DFT results

## kesterite CZTS
DFT (r2SCAN) results
root-mean-square displacement of Cu along one axis at 0 K: 0.053 Å
root-mean-square displacement of Zn along one axis at 0 K: 0.048 Å
root-mean-square displacement of Sn along one axis at 0 K: 0.038 Å
root-mean-square displacement of S along one axis at 0 K: 0.050 Å

## LiSi$_2$B in P4$_2$/nmc, No. 137
DFT (r2SCAN) results
root-mean-square displacement of Li along one axis at 0 K: 0.091 Å
root-mean-square displacement of Si along one axis at 0 K: 0.046 Å
root-mean-square displacement of B along one axis at 0 K: 0.056 Å

## Zr$_2$Se in Pnnm, No. 58
DFT (r2SCAN) results
root-mean-square displacement of Zr along one axis at 0 K: 0.036 Å
root-mean-square displacement of Se along one axis at 0 K: 0.037 Å

## CuGa$_3$As$_2$Se$_2$ in P$\bar{4}$m2, No. 115
DFT (r2SCAN) results
root-mean-square displacement of Cu along one axis at 0 K: 0.053 Å
root-mean-square displacement of Ga along one axis at 0 K: 0.043 Å
root-mean-square displacement of As along one axis at 0 K: 0.040 Å
root-mean-square displacement of Se along one axis at 0 K: 0.041 Å